compound	space group	method	remark	result
Na₂GeO₆H₆	R3̄	r2SCAN+rVV10 shifted to the HSE06 gap	-	ordinary index no at 589 nm (E ⊥ c) 1.58; refractive index nc at 589 nm 1.60
SnMg₂SiN₄	I4̄2m	DFT (r2SCAN)	-	C11 228 GPa; C12 153 GPa; C13 118 GPa; C33 244 GPa; C44 118 GPa; C66 146 GPa
Mg2HfNb3N6	C2/m	DFT (r2SCAN)	-	average atomic basin volume of magnesium from Bader analysis 4.5 Å3; average atomic basin volume of hafnium from Bader analysis 10.4 Å3; average atomic basin volume of niobium from Bader analysis 11.0 Å3; average atomic basin volume of nitrogen from Bader analysis 12.6 Å3
TaGe₂	P6₂22	DFT (r2SCAN)	-	C11 294 GPa; C12 78.1 GPa; C13 80.8 GPa; C33 421 GPa; C44 112 GPa
Ga₃ZnNi₄	P4/mmm	DFT (r2SCAN)	metallic, and in good metals electrons carry most of the heat	B/G ratio 3.64; longitudinal speed of sound 5.17 km s⁻¹; transverse elastic wave velocity vt 2.32 km s⁻¹; average speed of sound 2.61 km s⁻¹; TD 342 K; minimum phonon thermal conductivity 1.1 W/m-K
Ba2Mn(BO3)2	R-3m	r2SCAN+U	-	effective mass of electrons 0.49 m_0
PtFe₄Cr	F4̄3m	DFT (r2SCAN)	-	unscreened Drude plasma energy 3.96 eV; plasmonic FOM (−Re ε/Im ε) at 633 nm 0.09; opaque-surface solar absorptance α_sol 39 %; luminous transmittance of a 10 nm thick film 20 %; interband ε2 averaged over 800–2500 nm 47
Y₂PS	R3̄m	DFT (r2SCAN)	metallic, and in good metals electrons carry most of the heat	electronic heat conductivity λe at 300 K by the Wiedemann–Franz–Lorenz law 49 W/m-K; B/G ratio 1.48; longitudinal speed of sound 6.23 km s⁻¹; transverse elastic wave velocity vt 3.71 km s⁻¹; average speed of sound 4.11 km s⁻¹; TD 436 K; minimum phonon thermal conductivity 0.96 W/m-K
PtTe	R3̄m	r2SCAN+rVV10	-	intensity reflection coefficient at 450 nm 57 %; intensity reflection coefficient at 550 nm 57 %; intensity reflection coefficient at 633 nm 55 %; intensity reflection coefficient at 650 nm 54 %
Pd₄TiZr₂Sb₄	I4̄2m	DFT (r2SCAN)	-	nearest-neighbour bond length d(Ti–Pd) 2.60 Å; nearest-neighbour bond length d(Pd–Sb) 2.69 Å; nearest-neighbour bond length d(Zr–Pd) 2.71 Å
BaB₂S₃O₁₃	Pnma	DFT (r2SCAN)	-	B/G ratio 1.44; longitudinal speed of sound 4.62 km s⁻¹; transverse elastic wave velocity vt 2.77 km s⁻¹; average speed of sound 3.07 km s⁻¹; TD 392 K; minimum phonon thermal conductivity 1.0 W/m-K
IrHgRbCl₆	P312	r2SCAN+rVV10	-	effective mass of electrons 1.30 m_0
Ba2IrPtN	P4/mmm	r2SCAN+rVV10	-	nearest-neighbour bond length d(Ir–N) 1.86 Å; nearest-neighbour bond length d(Ba–N) 2.84 Å; nearest-neighbour bond length d(Ba–Pt) 3.40 Å
BeCu	Pm3̄m	DFT (r2SCAN)	-	Im ε_inter at ħω = 3 eV 1.1; Im ε_inter at ħω = 5 eV 12
YNb2Fe2	I4/mmm	DFT (r2SCAN)	-	largest on-site spin moment (sphere-integrated) 1.49 Bohr magnetons
GaZn₄La₂Ge₃	P4̄m2	DFT (r2SCAN)	-	CIELAB lightness L* 80; a* value 0.00; yellowness (b*) 0.00; chroma in the CIE L*a*b* colour space 0.00
Y5Hf	Cmmm	DFT (r2SCAN)	-	net magnetic moment μ 0.09 μ_B/atom
Zr₃SiO₈	I4̄2m	DFT (r2SCAN)	-	electron eff. mass (ab plane) 1.6 m_0; electron effective mass along [001] 5.5 m_0
Ti6NiSb2	P-62m	DFT (r2SCAN)	-	electric field gradient Vzz at Ni 5.08 ×10²¹ V/m²; electric field gradient asymmetry η at the nickel nucleus 0.04; Ni quadrupolar coupling constant CQ (absolute value) 19.9 MHz; highest Ni NQR frequency 9.96 MHz; electric field gradient Vzz at Sb 5.87 ×10²¹ V/m²; electric field gradient asymmetry η at the antimony nucleus 0.08
BiIrS	P213	DFT (r2SCAN)	-	nearest-neighbour bond length d(Ir–S) 2.46 Å; nearest-neighbour bond length d(Bi–S) 2.64 Å
NiPdPtGa	F-43m	DFT (r2SCAN)	-	unsigned on-site spin magnetic moment (Ni, w/ SOC) 0.53 Bohr magnetons
AgCmTe₂	P4̄2₁m	hybrid DFT (HSE06)	-	calculated minimum direct band gap 1.57 eV; calculated fundamental gap including spin–orbit effects 1.45 eV
Au₃Ag₂Ca₂	C2/m	DFT (r2SCAN)	-	electric field gradient Vzz at Ca 1.51 ×10²¹ V/m²; electric field gradient asymmetry η at the calcium nucleus 0.63; Ca quadrupolar coupling constant CQ (absolute value) 1.49 MHz; highest Ca NQR frequency 0.306 MHz; electric field gradient Vzz at Ag 4.46 ×10²¹ V/m²; electric field gradient asymmetry η at the silver nucleus 0.85
ULa₂Ba₃As₆	C2/m	r2SCAN+rVV10	-	nearest-neighbour bond length d(U–As) 2.81 Å; nearest-neighbour bond length d(La–As) 3.08 Å; nearest-neighbour bond length d(Ba–As) 3.27 Å